## orthorhombic SrMg7Ag5 (space group No. 44)
r2SCAN results
computed bandgap: 0.00 eV